## C₅H₅Br₂N (#29), 6 GPa
PET-MAD-S 1.6+D3(BJ) (machine-learned potential) results
lowest optical-branch frequency at the BZ center (negative for an imaginary mode): 10.11 cm-1

## Bi₅Hg₂Pb (#8), (010)-plane biaxial strain: +0.8%
PBEsol results
computed band-gap energy: 0.00 eV

## Fe3Ir2PdNi6 (Pmm2), -2.4% biaxial strain in the (001) plane
HSE06 results
computed band-gap energy: 0.00 eV

## elemental sulfur (#154), +4.5% (11-20) biaxial strain, out-of-plane dimension fixed
r2SCAN+D3(BJ) results
remark: doubtful
effective mass of electrons: 0.59 m_e

## Co₅Sb₅V₄ (#82), (100)-plane biaxial strain: -1%
PET-OMat-S (machine-learned potential) results
strain energy per atom: 2.518 meV/atom
⟨σ∥⟩ (tension positive): -2.396 GPa

## Mg2C3 (Pnnm), +2% biaxial strain in the (001) plane, other dimensions held
HSE06 results
average distance from each atom to its closest neighbor: 1.686 Å
minimum first-shell coordination distance d_min of Mg: 2.226 Å
distance from Mg to its farthest first-shell neighbor: 2.529 Å

## FeNiPd₂ (#10)
LDA results
mean atomic volume: 12.6 Å³/atom

## Mg2Sc2O5 (P63/mmc)
r2SCAN results
effective mass of electrons: 0.78 m_e

## Pb₄Se₇Zn₃ (#160)
rMS-RPBEl results
remark: doubtful: it includes the strain energy of another functional's geometry
formation enthalpy: -0.33 eV atom⁻¹

## PtRuTa₂ (#65)
BLYP results
density of states within about 0.4 eV of the Fermi energy: 0.609 states/eV per atom

## VNi2Al (Fm-3m)
LDA results
mean atomic volume: 11.4 Å³/atom

## Ir8CuAg (P4/m)
HSE06 results
density of states within about 0.2 eV of the Fermi energy: 0.648 states/eV per atom

## Cu₇Sn₃ (#12), uniaxial strain ∥ [001]: -1.5%
r2SCAN results
computed band-gap energy: 0.00 eV

## InS₂Sc (#164)
r2SCAN results
mean atomic volume: 23.1 Å³/atom

## CoInPt₆ (#123), (001)-plane biaxial strain: +0.5%
PBEsol results
remark: not the ground state
lattice parameter a: 3.928 Å
c lattice constant: 7.818 Å
calculated density: 18.51 g/cm³
average distance from each atom to its closest neighbor: 2.718 Å
minimum first-shell coordination distance d_min of Pt: 2.698 Å
distance from Pt to its farthest first-shell neighbor: 2.845 Å

## Au3Mg (I4/mmm), -1% uniaxial strain along [001]
AM05 results
density of states within about 0.2 eV of the Fermi energy: 0.295 states/eV per atom
average electron speed at the Fermi level: 11.64 10⁵ m/s

## Al₃Ga₃N₂P₄ (#156)
PBEsol results
G_VRH: 52.86 GPa
VRH Young's modulus: 135.5 GPa
elastic constant C11: 174.3 GPa
elastic constant C12: 67.81 GPa
elastic constant C13: 55.17 GPa
elastic constant C33: 229.4 GPa

## OsTlBr6 (R-3m), -1.5% uniaxial strain along [11-20]
HSE06 results
net magnetic moment μ: 0.00 μB per atom

## NaFeHfTe4 (Cm)
PBEsol results
formation enthalpy: -0.51 eV atom⁻¹

## ordered Ta₀.₂₅Nb₀.₇₅Pt₂ (#71)
r2SCAN results
mean atomic volume: 16.2 Å³/atom

## Mg₂P₂Zn (#72)
HSE06 results
computed band-gap energy: 0.48 eV

## GaBN2 (P-6m2), at 4 GPa
LDA (VWN) results
computed band-gap energy: 0.96 eV

## Ag₃Au₃CuIn₃ (#156)
PET-OMat-S (machine-learned potential) results
elastic constant C44: 15.78 GPa
VRH Poisson's ratio: 0.413
vL (polycrystal): 3.007 km s⁻¹
transverse sound velocity vt of the polycrystalline aggregate: 1.160 km s⁻¹
elastic Debye temperature θD: 142.9 K

## Ba₅O₁₄SrTi₄ (#38), uniaxial strain ∥ [001]: +1%
r2SCAN results
distance from Sr to its farthest first-shell neighbor: 2.855 Å
mean transverse normal strain: -0.220 %